DFT results

| Formula | Symmetry | System | Theory | Remark | Result |
|---|---|---|---|---|---|
| F⁻-induced Ge–Si bond scission in the SiGe model cluster GeH(OH)$_{2}$-SiH$_{3}$ in water | - | 3 further explicit waters, etchant at 1 mol/L, associative path | r²SCAN-D4/SMD//B3LYP-D4 | this method missed its lab check | Gibbs energy of the reactant complex relative to the separated reactants (25 °C) 13.9 kJ/mol; Gibbs energy of the first transition state relative to the separated reactants (Ge-F forms, 25 °C) 37.6 kJ/mol; Gibbs energy of the first intermediate relative to the separated reactants (adduct, 25 °C) 26.8 kJ/mol; Gibbs energy of the second transition state relative to the separated reactants (Ge-Si breaks, 25 °C) 123.9 kJ/mol; Gibbs energy of the second intermediate relative to the separated reactants (with the bond broken and a new group on the center, 25 °C) 114.1 kJ/mol; Gibbs energy of the third transition state relative to the separated reactants (H transfer, 25 °C) 110.6 kJ/mol |
| W on the Ti sublattice at the (011) twin in C54 TiSi$_{2}$ | - | 3.53 solute atoms per nm², with a the shortest axis and c the longest | PBEsol + Landauer transport | the same calculation in r2SCAN missed its lab check on pure metals' clean boundaries; the solute hardly binds there; the solute's site lies off the boundary plane; may not be converged | specific resistance added to the clean boundary's 0.567 fΩ m²; specific resistance 1.35 fΩ m²; mean electron reflection probability 45.2 %; Landauer conductance per area 0.3348 ×10¹⁵ S/m² |
| neutral Br atom interacting with a neutral Ru atom in vacuum | - | lowest electronic state found, head-on collision, by centre-of-mass energy | scalar-relativistic MP2 | not checked against measurements | distance of closest approach (at 1000 eV) 0.639 Å; distance of closest approach (at 3000 eV) 0.4604 Å |
| gas-phase W(NH$_{2}$)$_{2}$ fragmentation yielding W(NH$_{2}$) and NH$_{2}$ | - | - | r²SCAN-D4//ωB97X-D3(BJ) | not checked against measurements; a ground state's spin is unsure | bond dissociation energy at 0 K 4.20 eV |
| dried amorphous SiO$_{2}$ with 1.4 × 10¹⁴ free OH/cm² and strained, exposed surface Si | - | reaction Si3H8 → SiH2(SiH3)* + SiH3* (opening one of the surface's Si-O bonds), 1.45 nm² cell, gas at 10 Pa | transition-state theory on ωB97M-V//r²SCAN+rVV10 | r2SCAN+rVV10 missed its lab check on sticking probabilities; one patch of a glass that a learned potential made; the slab has a lower form; with estimated vibrations | log10 of the rate constant of the reaction from the adsorbed state in s⁻¹ (250 °C) -0.4 |
| Si$_{0.5}$Ge$_{0.5}$(100) fully covered by OH–Si–Ge–H dimers, with the adsorbates on alternating sides of the row | - | etch step (*Ge)(*GeH)(*Si)Si(OH) + H2O(g) + H2O(g) → (*GeH)(*Si)Si(OH)2 + *GeH + H2O(g) (H2O breaking the Si-Ge back bond, with a second H2O as the proton's relay), at the Si that starts bonded to O at 1.66, Si at 2.36, Ge at 2.39 and Ge at 2.47 Å, whose 2.39 Å bond breaks, 1.22 nm² cell | HSE06-D3(BJ)//r²SCAN+rVV10 with a ωB97M-V cluster correction | not checked against measurements; one random arrangement of the alloy | co-adsorption energy of both molecules before reaction (negative if bound) -1.24 eV; reaction energy (from the separated reactants to the separated products) -0.30 eV; reaction energy (from the separated reactants to the adsorbed products, before desorption) -0.96 eV; desorption energy of the gaseous product 0.66 eV |
| Cl-passivated Si(001)-(2×1) with +1.5% biaxial in-plane strain | - | reaction SiH4(g) + Cl* → H* + SiH3Cl(g) (exchange with a surface group; the two bonds swap partners) at a surface Si atom, 2.44 nm² cell | ωB97M-V//r²SCAN+rVV10 | not checked against measurements | activation barrier (from the adsorbed state) 1.59 eV; transition-state energy (relative to the separated reactants) 1.44 eV; reverse barrier (from the adsorbed products) 1.61 eV; overall barrier (largest rise from any state to a later one, desorption included) 1.59 eV |
| monoclinic hafnium oxide | - | complex formed by tin on the hafnium site and nitrogen on the oxygen site, charge +4, at a 3-fold site of O, C1 symmetry, local vibrational mode: the highest of 2 | DFT (r2SCAN) | - | share of the mode's kinetic energy (on the defect's N) 0.58; share of the mode's kinetic energy (on an O 1.35 Å from the defect's N) 0.29; share of the mode's kinetic energy (on an O 1.38 Å from the defect's N) 0.12 |
| sinoite (disilicon dinitride oxide) | - | complex formed by a silicon vacancy and fluorine on the oxygen site, charge -1, spin 1, about C1 symmetry, nucleus: Si with 1 O at 1.63 Å and 3 N at 1.69 to 1.74 Å, 1.69 Å from the atom with the most spin | hybrid DFT (HSE06) | the isotropic part lacks core polarization | isotropic ²⁹Si hyperfine coupling a 15.0 MHz; axial ²⁹Si hyperfine coupling b (A∥ = a + 2b) -1.20 MHz |
| Cd1 Zr1 | P4/nmm, no. 129 | r2SCAN structure | r²SCAN + Boltzmann transport with a constant mean free path | this method missed its lab check; a component's sign depends on the scattering that is assumed | ordinary weak-field Hall coefficient at 295 K (negative if electron-like) (field along a) 4.01 ×10⁻¹⁰ m³/C; ordinary weak-field Hall coefficient at 295 K (negative if electron-like) (field along c) -0.188 ×10⁻¹⁰ m³/C; ordinary weak-field Hall coefficient at 295 K (negative if electron-like) (averaged over directions) 2.61 ×10⁻¹⁰ m³/C |
| reactant-side complex along the gas-phase abstraction path from WCl$_{6}$ + SiCl$_{3}$ to WCl$_{5}$ + SiCl$_{4}$ | - | doublet | PBE0-D3(BJ)//ωB97X-D3(BJ) | not checked against measurements; strong spin-orbit coupling is left out | enthalpy at 298 K relative to the separated reactants -13.3 kJ/mol |
| titanium monosilicide | Pnma, no. 62 | site-exchange disorder, long-range order parameter 0.50, where 1 is ordered and 0 random | DFT-PBEsol | the lattice partly rebuilt itself on relaxing; a cell changed shape, which a film might not allow | shortest distance from Si to the nearest Si 2.24 Å; shortest distance from Si to the nearest Ti 2.39 Å; shortest distance from Ti to the nearest Ti 2.46 Å |
| the gas-phase dissociative ionization e⁻ + InMe2(NSi2H6) → InMe2 + NSi2H6⁺ (rearranged) + 2 e⁻ | - | - | PBE0-D3(BJ)//ωB97X-D3(BJ) | not checked against measurements | thermochemical threshold energy at 0 K 9.41 eV |
| α-Al2O3 | R-3c | Re on Al's site | DFT (r2SCAN) | the spin is unsure | unpaired electrons (charge -2) 0.0; local moment on the Re atom (charge +3, in its PAW sphere) 0.80 μB; local moment on the Re atom (charge +2, in its PAW sphere) 1.63 μB; local moment on the Re atom (charge +1, in its PAW sphere) 2.51 μB; local moment on the Re atom (charge 0, in its PAW sphere) 1.71 μB; local moment on the Re atom (charge -1, in its PAW sphere) 0.87 μB |
| cyclo-CH$_{2}$CH$_{2}$CH$_{2}$CHCH adsorbed on Ru(10-11) | - | - | RPBE//rev-vdW-DF2 | the same calculation in rev-vdW-DF2 missed its lab check | adsorption energy (negative if bound) -0.50 eV; formation energy (against CH4(g) and H2(g)) 4.87 eV |
| 4H-SiC | P63mc | interstitial Si, net spin 1 μB at charge +3 and 0 μB at charge +2 | DFT (r2SCAN) | one charge is never the lowest (negative U); such energies were too low in their lab check | vertical emission energy if radiative (electron capture at charge +3) 1.76 eV; vertical photoionization energy (electron release from charge +2) 2.45 eV; vertical emission energy if radiative (hole capture at charge +2) 0.16 eV; vertical photoionization energy (hole release from charge +3) 0.85 eV |
| amorphous InGaZnO$_{4}$ (a-InGaZnO$_{4}$) | - | O atom (bonded to 2 In and 1 Ga; 2.86 Å from the defect) at an O vacancy holding two H (charge +2; as one H on metal and a hydroxyl; the missing O was bonded to 3 In and 1 Zn; nearest metals Zn at 1.7 Å, In at 2.2 Å, In at 2.3 Å, In at 2.5 Å and Zn at 3.0 Å) | LAK on r²SCAN geometries | such values missed their lab check; a learned potential made the glass | quadrupole coupling C_Q of ¹⁷O 5.35 MHz |
| the reaction CH3NH* → CH3N* + H* on Al-terminated RuAl(100) | - | - | rev-vdW-DF2 | not checked against measurements | reaction energy (each species adsorbed separately) 0.61 eV |
| interstitial O in a heterostructure of monoclinic HfO$_{2}$(010) between TiN(001) electrodes | - | 2.1 Å from the electrode's outer plane at interface 2, 9.4×10¹³ per cm² | DFT (r2SCAN) | one site in one model; the defect moves or rebonds away from this site; includes another atom's leaving its site | number of Bader electrons that the electrode gains from the defect -0.04; length of the O atom's shortest bond, to Hf 2.1 Å; Bader charge of the O atom -1.37 e |
| an extra N atom in amorphous Ti42Si8N50 | - | in one cell, at the highest saddle of the easiest endless path, with nearby atoms N 1.39, Ti 2.02, Ti 2.02, Ti 2.13, Ti 2.17 Å away, without zero-point energy | PBEsol on rescaled r²SCAN geometries | not checked against measurements; exchange with the host's own atoms wasn't searched, and may be easier; for H in metallic glasses such barriers are mostly above the measured ones; a learned potential made the glass | activation energy of permeation (per atom, from N2 gas) 1.09 eV |
| amorphous In-Ga oxide (In:Ga = 1:2) | - | O atom (neighbours Ga at 1.86 Å (which has 4 O), In at 2.07 Å (4 O), In at 2.08 Å (5 O); 1.92 Å from the defect) at an O vacancy (charge +1; the missing O was bonded to 4 In; nearest metals In at 2.2 Å, In at 2.3 Å, In at 2.3 Å, Ga at 3.3 Å and Ga at 3.6 Å) | LAK on r²SCAN geometries | not checked against measurements; a learned potential made the glass; it may ionize in a larger cell; this form is never the stable one in HSE06 | isotropic ¹⁷O hyperfine coupling -111 MHz; principal ¹⁷O hyperfine value (smallest in size) -102 MHz; principal ¹⁷O hyperfine value (middle in size) -103 MHz; principal ¹⁷O hyperfine value (largest in size) -126 MHz |
| gas-phase dissociative ionization e⁻ + MoCp2H2 → MoCp2H + H⁺ + 2 e⁻ | - | - | r²SCAN-D4//ωB97X-D3(BJ) | not checked against measurements | thermochemical threshold energy at 0 K 16.38 eV |
| reaction CH* → C* + H* on Si-terminated ZrSi2(021) (axes c < a < b) | - | - | r²SCAN+rVV10//rev-vdW-DF2 | not checked against measurements | reaction energy (each species adsorbed separately) 0.07 eV |
| gas-phase reaction InCl$_{2}$(NSi$_{2}$H$_{6}$)⁻ → InCl$_{2}$⁻ + NSi$_{2}$H$_{6}$ | - | - | ωB97M-V//ωB97X-D3(BJ) | not checked against measurements | dissociation energy at 0 K 2.20 eV |